Calculated properties

Q: What does HSE06 ΔSCF on r2SCAN+rVV10 geometries give for a surface O atom (bonded to 2 La, and to Hf of the adsorbate; 0.2 Å below the adsorbate-free surface's top heavy atom) beside the adsorbed product of the step O-H* + Hf(NEtMe)4 → O-Hf(NEtMe)3* + HNEtMe on La2O3(0001) (hexagonal, hydroxylated, 10.0 OH/nm²) (adsorption density 0.83 nm⁻²) (remark: its lab check passed, but had no case like this; one of several forms of this termination; the surface is metastable, as it has a lower form; the product may have lower forms; a little less sure, as it converged slowly)?
A: The core-level O 1s binding energy (from the vacuum level of the adsorbate-free surface, calibrated to one measured line) is 532.66 eV.

Q: What does optB88-vdW on rev-vdW-DF2 geometries give for an ordered monolayer of the silanetriol C7H10O3Si (O-H* + R-Si(OH)3 → O-Si(OH)2R* + H2O, R = benzyl) on α-quartz SiO2(0001) with 9.7 geminal silanols per nm² (remark: this kind of calculation missed its lab check; the silanes aren't cross-linked; at one density or more, includes a rearrangement of the surface)?
A: The packing density with the lowest energy per molecule (out of 3.25 and 4.87) is 4.87 molecules/nm².

Q: What does r2SCAN on r2SCAN+rVV10 geometries give for a surface Ti atom (bonded to 5 O, and to O of the adsorbate; 1.6 Å below the adsorbate-free surface's top heavy atom) beside intact adsorbed EtOH on hydroxylated anatase TiO2(001), with 4.7 terminal OH per nm² (coverage 0.78 per nm²) (remark: the real surface's full reconstruction is left out)?
A: The Bader charge of Ti (ground state) is 2.34 e and the Bader charge of Ti (with the core hole, counting its charge) is 2.14 e.

Q: What does PBEsol on HSE06 geometries give for Ca on Hf's site next to N on O's site in monoclinic HfO2 in P21/c (charge 0, spin 1/2, on the O site with 3 Hf at a mean 2.08 Å, about C1 symmetry, nucleus: Hf with 6 O at 2.05 to 2.25 Å and 1 N at 2.40 Å, 2.4 Å from the atom with the most spin)?
A: The net spin on the atom (in its Voronoi cell) is 0.009 electrons.

Task: estimate the r2SCAN+rVV10 result for an adsorbed Ti2 cluster on the basal plane of monolayer 1T-PtSe2 (putative ground state, reactive adsorption included) (remark: an atom lies within the surface; it reacts with the surface, and a lower structure may well be missing).
Answer: shortest Ti-Ti distance within the cluster 2.91 Å, shortest distance to a surface Se atom 2.35 Å, net Bader charge on the cluster 3.29 e, net Hirshfeld spin moment on the cluster 0.0 μB and adhesion energy against the free cluster frozen in this shape (positive if bound) 10.11 eV

Task: estimate the HSE06 ΔSCF on r2SCAN geometries result for a Zn atom (neighbours O at 2.02, 2.06, 2.08 and 2.31 Å; H at 1.65 Å; nearest metal Zn at 3.02 Å; 1.65 Å from the defect) at interstitial H (charge -1; as H on metal; nearest metals Zn at 1.7 Å, Zn at 1.8 Å, In at 2.9 Å, Zn at 3.0 Å and Zn at 3.2 Å) in indium zinc oxide (amorphous, 1 In per 2 Zn) (remark: not checked against measurements; a learned potential made the glass; usually not the lowest form at this charge; without the cell's charged background, about 0.2 eV higher per unit of positive charge).
Answer: core-level Zn 2p binding-energy shift (relative to its element's mean in the defect-free film) -0.03 eV

Task: estimate the PBEsol result for Nb_4 supported on CH3-passivated Si(111), every top-layer Si atom capped by a single CH3 (most stable cluster geometry obtained, surface reaction not included) (remark: the same calculation in r2SCAN+rVV10 missed its lab check; rests on an intact structure that is metastable against reacting with the surface; the program warned about an electronic state).
Answer: binding energy per atom against free atoms (positive if bound) 4.23 eV

Q: What does HISS give for H_i near the HfO2/GaN(0001) interface (2.5 Å into the GaN from interface 1, the Ga face, (0001), of GaN against HfO2, bonded to 1 N at charge +1, bonded to 3 Ga at charge -1, Fermi level at the VBM of GaN, against H2 molecules) (remark: one site in one model; not checked against measurements)?
A: The formation energy (charge +1) is -1.22 eV, the formation energy (charge 0) is 3.12 eV and the formation energy (charge -1) is 5.46 eV.

Q: What does r2SCAN give for an In atom (bonded to 5 O and 1 H; to 6 O without the defect; 2.25 Å from the defect) at an O vacancy holding one H (charge +1; as H on metal; the missing O was bonded to 2 In and 2 Zn; nearest metals Zn at 2.0 Å, In at 2.3 Å, In at 2.3 Å, Zn at 3.0 Å and Zn at 3.1 Å) in amorphous In-Ga-Zn oxide (In:Ga:Zn = 2:1:3) (remark: not checked against measurements; a learned potential made the glass; without the cell's charged background, about 0.2 eV higher per unit of positive charge; with the core hole its sign may differ)?
A: The initial-state In 1s binding-energy shift (relative to its element's mean in the defect-free film) is 0.09 eV and the initial-state In 1s binding-energy shift (relative to the same atom without the defect) is 0.46 eV.

Task: estimate the r2SCAN with semicore states result for a Zn atom (bonded to 5 O at 1.96 to 2.16 Å) in indium zinc oxide (amorphous, 1 In per 3 Zn) (sample 6, generated by quenching, no defect introduced) (remark: such values missed their lab check; a learned potential made the glass).
Answer: quadrupole coupling C_Q of ⁶⁷Zn 26.5 MHz

Q: What does HSE06 give for an O atom (bonded to 3 Si at 1.84 to 1.86 Å; 0.3 Å from the defect's centre; 2.5 Å into the 4H-SiC from the interface) at a C vacancy (charge +2; 2.2 Å into the 4H-SiC from the interface) in a stack of SiO2 on 4H-SiC(11-20) (remark: one small model of the interface; atoms move off their sites)?
A: The intrinsic-atomic-orbital (IAO) charge of O (ground state) is -0.78 e.

Task: estimate the HSE06 result for a manganese-for-titanium substitution (Mn_Ti) in tetragonal STO (spin magnetic moments of 4 and 5 μB in charge states -1 and -2, respectively) (remark: depends on the cell's size; may include a distortion of the host itself).
Answer: mass-weighted displacement ΔQ between the charge states (-1/-2) 2.74 amu^½ Å and largest displacement of an atom between the charge states (-1/-2) 0.21 Å

Q: What does LAK with a full core hole on r2SCAN geometries give for an O atom (neighbours Zn at 1.91 Å (which has 4 O), Zn at 1.96 Å (5 O), Zn at 1.99 Å (5 O), Zn at 2.00 Å (5 O)) in amorphous Ga-Zn oxide (Ga:Zn = 1:2) (defect-free, quenched sample 3, 1 eV broadening, energy scale calibrated to ZnO's measured peak) (remark: not checked against measurements; a learned potential made the glass)?
A: The peak cross-section of the O K-edge absorption (1st of 3 peaks) is 1.13 Mb, the peak cross-section of the O K-edge absorption (2nd of 3 peaks) is 0.52 Mb and the peak cross-section of the O K-edge absorption (3rd of 3 peaks) is 0.45 Mb.

Q: What does r2SCAN+rVV10 give for a lone Ag adatom on 3% biaxially compressed Ru(0001)?
A: The distance to the nearest Ru atom (at its lowest site) is 2.73 Å, the height above the clean surface's outermost atom (at its lowest site) is 2.26 Å, the Bader charge (at its lowest site) is 0.08 e, the magnitude of its Hirshfeld spin moment (at its lowest site) is 0.00 μB and the energy in the hcp hollow less that in the fcc hollow is 0.003 eV.

Task: estimate the DD-RSH-CAM result for sodium at an interstitial site (Na_i) in ordered Mg0.5Zn0.5Se in P-4m2 (alloy with an ordered atomic arrangement).
Answer: distance from the Na atom to its nearest neighbour, Zn (charge +1) 2.73 Å

Task: estimate the PBEsol result for the band of the antisymmetric deformation of CH3 bonded to Si (mixed with the umbrella of CH3 bonded to N; 6 modes per cell) at the reacting site after the step SiMe3(NMe2) → SiMe3* + NMe2* on adsorbate-free Ge(100) with tilted dimers in a p(2×2) arrangement (simulation cell of 1.3 nm²) (remark: the product may have lower forms).
Answer: harmonic wavenumber (intensity-weighted mean) 1370 cm-1

Q: What does PBEsol give for layered hexagonal (held flat) AlN with Ca on 16.7% of the cation sites and Zr on 16.7% of the cation sites (clamped to the wurtzite phase's (0001) plane at +3% biaxial strain, one quasi-random Al32Ca8Zr8N48 cell) (remark: not checked against measurements)?
A: The energy relative to the wurtzite film is 113.5 meV per formula unit.

Q: What does r2SCAN give for a Zn atom (bonded to 4 O; to 5 O without the defect; 2.95 Å from the defect) at interstitial H (charge -1; as H on metal; nearest metals Ga at 1.7 Å, In at 1.9 Å, Zn at 2.8 Å, Zn at 2.9 Å and Zn at 3.2 Å) in amorphous In-Ga-Zn oxide (In:Ga:Zn = 1:1:2) (remark: not checked against measurements; a learned potential made the glass; usually not the lowest form at this charge; without the cell's charged background, about 0.2 eV higher per unit of positive charge; with the core hole its sign may differ)?
A: The initial-state Zn 1s binding-energy shift (relative to its element's mean in the defect-free film) is 0.12 eV and the initial-state Zn 1s binding-energy shift (relative to the same atom without the defect) is 0.24 eV.

Task: estimate the TASK on r2SCAN geometries result for heavily doped GaAs (F-43m) with 3.12% substitution of Ga by Hf ([Hf] = 6.9×10²⁰ cm⁻³) (periodically doped with neutral impurities, r2SCAN cell parameters from before doping, excluding SOC) (remark: not checked against measurements).
Answer: magnetic moment per dopant 1 μB, magnetic moment on Hf 0.58 μB and magnetic moment on Hf's neighbors -0.09 μB

Q: What does PBEsol ΔSCF on r2SCAN+rVV10 geometries give for a C atom (bonded to 2 H, N and C; one of 2 alike) of intact adsorbed HNEt2 on bare Rh(111) (coverage 1.01 per nm²) (remark: its lab check passed, but had no case like this)?
A: The core-level C 1s binding energy (from the Fermi level, calibrated to one measured line) is 285.45 eV.

Q: What does a mean-field microkinetic model on RPBE//rev-vdW-DF2 (worse than guessing on published processes) give for thermal ALD of ZrAl3 on Al-terminated D023-ZrAl3(110) from Zr(N(CH3)2)4, then AlH3(N(CH3)3) (doses: 10 Pa for 2 s then 100 Pa for 10 s, with 5 s purges) (remark: this model missed its lab check; growth from the precursor alone may be false; the model has no sink for the precursor's carbon, so any that stays limits growth; some by-products' volatility is assumed; saturation is unsure, as dense layers rebuild the surface; the cycles deposit an excess of the co-reactant's metal; the co-reactant alone keeps depositing its own metal)?
A: The net Al growth per cycle (400 °C) is 5.9e+06 atoms/nm² and the net Zr growth per cycle (400 °C) is 0.00 atoms/nm².

Q: What does HSE06 on r2SCAN geometries give for heavily doped CdTe (F-43m) with 6.25% substitution of Te by P ([P] = 9.0×10²⁰ cm⁻³) (periodic impurity array (q = 0), undoped r2SCAN+rVV10 latt. params., w/o SOC) (remark: this method missed its lab check)?
A: The calculated change in the band gap (undoped host with as many holes in jellium) is 0.003 eV, the rise of the absorption edge (undoped host with as many holes in jellium) is 0.398 eV, the optical effective mass (undoped host with as many holes in jellium) is 0.616 m_e and the unscreened plasma energy (undoped host with as many holes in jellium) is 1.42 eV.

Task: estimate the r2SCAN result for a lithium-for-zirconium substitution (Li_Zr) in monoclinic zirconium dioxide in P21/c (defect charge of -1) (remark: such values missed their lab check).
Answer: initial-state O 1s binding-energy shift from the perfect crystal (one atom 3.5 Å from the defect's centre) -0.19 eV, initial-state O 1s binding-energy shift from the perfect crystal (one atom 3.6 Å from the defect's centre, the lower in value of 2 sorts there) -0.26 eV and initial-state O 1s binding-energy shift from the perfect crystal (one atom 3.6 Å from the defect's centre, the higher in value of 2 sorts there) -0.13 eV

Task: estimate the RPBE//rev-vdW-DF2 result for the reaction Mo((CH3)3CN)2(N(CH3)2)2* → Mo(CH3C(CH2)(CH3)N)((CH3)3CN)(N(CH3)2)2* + H* on Si-terminated tetragonal MoSi2(112) precovered with 4.8 Cl per nm² (A = 1.65 nm²) (remark: the surface itself rearranges; the layer rearranges into a higher form than its reference, and a lower one may exist).
Answer: energy of the transition state relative to the gas-phase reactant 5.13 eV

Task: estimate the PBEsol on HSE06 geometries result for a molybdenum-for-silicon substitution (Mo_Si) in 4H-silicon carbide in P63mc (4H polytype, charge +1, spin 1/2, on the quasi-cubic site of Si, about Cs symmetry, nucleus: Si with 4 C at 1.87 to 1.90 Å, 3.08 Å from the atom with the most spin, mean of 2 alike) (remark: a mean over unlike nuclei or directions; the isotropic part lacks core polarization).
Answer: isotropic ²⁹Si hyperfine coupling a -48.2 MHz and axial ²⁹Si hyperfine coupling b (A∥ = a + 2b) -2.64 MHz

Q: What does r2SCAN give for Si substituting for As at the As-core 60° perfect dislocation in gallium arsenide in F-43m (Burgers vector 1/2⟨110⟩, line along ⟨110⟩, glide plane (111), core structure: glide set, with a 5/7 ring and a single period, one defect per 16.0 Å of line) (remark: this method missed its lab check in Si; includes the potential of a charged line, which depends on the cell)?
A: The binding energy to the dislocation (positive if they attract, Fermi level 0.16 eV above the valence band) is 1.34 eV and the binding energy to the dislocation (positive if they attract, Fermi level 0.72 eV above the valence band) is 0.28 eV.

Q: What does r2SCAN ΔSCF on r2SCAN+rVV10 geometries give for a Mo atom (in F5Mo; bonded to 5 F, and to O of the surface) of reacted MoF6 (split into F5MoO (with O from the slab, on In) and F (on In)) on (111)-oriented bixbyite In2O3 with a bare surface (adsorption density 0.56 nm⁻²) (remark: not checked against measurements; other products may be lower; less sure, as electrons probably drifted into a level that the hole pulls down; less sure for a transition metal in a compound)?
A: The core-level Mo 3d5/2 binding-energy shift (relative to Mo bonded to 6 F in gaseous MoF6) is -4.58 eV and the final-state (screening) part of the Mo 3d5/2 shift (relative to Mo bonded to 6 F in gaseous MoF6) is -2.80 eV.

Q: What does LDA give for yttrium- and antimony-doped TiO2 anatase (1 Y and 1 Sb in place of titanium in 16 formula units) (energetically preferred among sampled configurations, mechanically free, C2 structure, axes a ≤ b of the anatase parent cell) (remark: the same calculation in PBEsol on the r2SCAN+rVV10 structure missed its lab check)?
A: The optical permittivity along a is 6.38, the optical permittivity along b is 6.38 and the optical permittivity along c is 5.81.

Q: What does HISS give for Si-site In near the a-SiO2/a-InGaZnO4 interface (at a depth of 0.2 Å in amorphous SiO2 from interface 1, 4-fold coordinated by O) (remark: one site in one model; the same calculation in HSE06 missed its lab check)?
A: The transition level above valence band of amorphous InGaZnO4 (0/-1) is 1.52 eV.

Q: What does HSE06 on r2SCAN geometries give for a Zn atom (neighbours O at 1.90, 1.95, 2.01 and 2.06 Å; nearest metal Zn at 2.81 Å; 4.79 Å from the defect) at an O vacancy holding one H (charge 0; as H on metal; the missing O was bonded to 1 In and 2 Zn; nearest metals Zn at 1.6 Å, In at 2.1 Å, In at 2.5 Å, Ga at 3.0 Å and Zn at 3.0 Å) in amorphous In-Ga-Zn oxide (In:Ga:Zn = 1:1:4) (remark: not checked against measurements; a learned potential made the glass; the isotropic part lacks core polarization; this form is never the stable one in HSE06)?
A: The isotropic ⁶⁷Zn hyperfine coupling is 12.3 MHz, the principal ⁶⁷Zn hyperfine value (smallest in size) is 11.7 MHz, the principal ⁶⁷Zn hyperfine value (middle in size) is 11.8 MHz and the principal ⁶⁷Zn hyperfine value (largest in size) is 13.5 MHz.

Q: What does optB88-vdW//rev-vdW-DF2 give for the bond-breaking step that turns adsorbed SiH3OCH(CH3)2 into adsorbed SiH2OCH(CH3)2 plus hydrogen adatom on Si/Ti-terminated Ti5Si3(0001) (remark: the same calculation in rev-vdW-DF2 missed its lab check; the program warned about an electronic state; the saddle has no imaginary mode on a rigid slab; the barrier may be too low, as DFT didn't follow the whole path; it probably has a faster way to split; the saddle is mainly another motion than the bond's breaking)?
A: The activation barrier from the adsorbed reactant is 0.37 eV.

Q: What does r2SCAN+rVV10 give for the band of the bend of NH bonded to three Al (mixed with the Mo-O stretch of O bonded to Mo; the highest in wavenumber of 3 such; one mode per cell) at the reacting site after the step O-H* + MoO2Cl2 → O-MoO2Cl* + HCl on AlN(10-10) surface with each top-layer Al capped by one OH and each top-layer N by one H (simulation cell of 0.9 nm²) (remark: the product may have lower forms)?
A: The share of the named motion in the band is 75 %.